DFT results

With SG4, we obtain for Al₂InP₂As in #119 a min. optical phonon freq. at Γ (imag. as negative) of 75.11 cm^-1, a mean electronic dielectric constant ε∞ of 9.589 and a long-wavelength index of refraction (isotropic average) of 3.096. Calculations on Ag2Ga2S3Se in C2 with GGA-PBEsol yield a min. optical phonon freq. at Γ (imag. as negative) of 25.73 cm^-1. With GGA-PBEsol, we obtain for Bi₂Mn in #58 (in the MnSb₂ lattice) a min. optical phonon freq. at Γ (imag. as negative) of 61.30 cm^-1. Calculations on ScAlN2 in Pmm2 with r²SCAN yield a min. optical phonon freq. at Γ (imag. as negative) of 122.3 cm^-1. Calculations on magnesium metavanadate in #12 with r²SCAN yield a min. optical phonon freq. at Γ (imag. as negative) of 106.4 cm^-1. Calculations on Cd₃PbS₄ in #8 ((100) in-plane biaxial strain of +2%) with GGA-PBEsol yield a min. optical phonon freq. at Γ (imag. as negative) of 31.99 cm^-1. With PET-MAD-S 1.6 (machine-learned potential), we obtain for In₂Ga₃As₄Sb in #8 a min. optical phonon freq. at Γ (imag. as negative) of 51.53 cm^-1. With PET-OMat-S (machine-learned potential), we obtain for BaSrNI in #187 a min. optical phonon freq. at Γ (imag. as negative) of 30.93 cm^-1, a direction-averaged lattice contribution to the thermal conductivity at room temperature of 1.323 W/mK, a κph(300 K) perpendicular to the c axis of 1.607 W/mK, a c-axis lattice thermal conductivity at room temperature of 0.755 W/mK and an average lattice thermal conductivity of the isotopically pure crystal at room temperature of 1.324 W/mK. Calculations on Pb₂Ge₃C in #8 (under 2 GPa pressure) with GGA-PBEsol yield a min. optical phonon freq. at Γ (imag. as negative) of 34.46 cm^-1. Calculations on Zn₂Mg₃Cu in #38 with GGA-PBEsol yield a min. optical phonon freq. at Γ (imag. as negative) of 68.47 cm^-1. Calculations on In₃Ag₂Ir in #10 with r²SCAN yield a min. optical phonon freq. at Γ (imag. as negative) of 37.66 cm^-1. With MACE-MPA-0 (machine-learned potential), we obtain for Mg₅CaAs₄ in #164 ((101̄0) in-plane biaxial strain of -1.5%) a min. optical phonon freq. at Γ (imag. as negative) of 59.05 cm^-1. Calculations on Cu₂SiS₂Te in #44 (under 4 GPa pressure) with r²SCAN yield a min. optical phonon freq. at Γ (imag. as negative) of 68.12 cm^-1. With PET-OMat-S (machine-learned potential), we obtain for Al₂InPAs₂ in #119 a min. optical phonon freq. at Γ (imag. as negative) of 64.47 cm^-1, a direction-averaged lattice contribution to the thermal conductivity at room temperature of 17.46 W/mK, a κph(300 K) perpendicular to the c axis of 20.41 W/mK and an average lattice thermal conductivity of the isotopically pure crystal at room temperature of 17.49 W/mK. Calculations on ordered Si₀.₅Ge₀.₅ in #51 with GGA-PBEsol yield a min. optical phonon freq. at Γ (imag. as negative) of 94.06 cm^-1, a direction-averaged lattice contribution to the thermal conductivity at room temperature of 54.31 W/mK and an average lattice thermal conductivity of the isotopically pure crystal at room temperature of 62.08 W/mK. With Stillinger-Weber (force field), we obtain for Zn₄HgSTe₄ in #160 (uniaxial strain ∥ [11̄00]: +1%, transverse dimensions constant) a min. optical phonon freq. at Γ (imag. as negative) of 30.39 cm^-1. With SevenNet-l3i5 (machine-learned potential), we obtain for RbCsHOBr in #8 a min. optical phonon freq. at Γ (imag. as negative) of 29.50 cm^-1. Calculations on 3R-MoS2 in R3m (-1% uniaxial strain along [1-100]) with GFN1-xTB (tight binding) (remark: doubtful: it relaxed to a cell whose proportions differ from the given one's by over 8%) yield a min. optical phonon freq. at Γ (imag. as negative) of 239.4 cm^-1. With HSE, we obtain for Rb2AcLaSe4 in P2/m a min. optical phonon freq. at Γ (imag. as negative) of 50.71 cm^-1. Calculations on NiSbO₂ in #20 (+1% uniaxial deformation along [100]) with r²SCAN yield a min. optical phonon freq. at Γ (imag. as negative) of 60.71 cm^-1. Calculations on Pd₇Ti in #225 with HISS yield a min. optical phonon freq. at Γ (imag. as negative) of -90.69 cm^-1. With r²SCAN, we obtain for Cd₄ZnBeTe₆ in #8 a min. optical phonon freq. at Γ (imag. as negative) of 33.99 cm^-1, a mean electronic dielectric constant ε∞ of 7.382 and a long-wavelength index of refraction (isotropic average) of 2.717. With GGA-PBEsol, we obtain for Ru₂YGe₂ in #139 a min. optical phonon freq. at Γ (imag. as negative) of 113.2 cm^-1, a phonon-limited basal-plane resistivity at room temperature of 27.85 μΩ·cm, a 300 K lattice-scattering resistivity along c of 14.07 μΩ·cm, an electron-phonon interaction constant lambda of 0.334 and a mean free path of electrons at room temperature of 6.519 nm. Calculations on ordered PbS₀.₅Se₀.₅ in #12 ((001)-plane biaxial strain: -3%, cell clamped out of plane) with PET-OMAD-S (machine-learned potential) yield a min. optical phonon freq. at Γ (imag. as negative) of 46.25 cm^-1.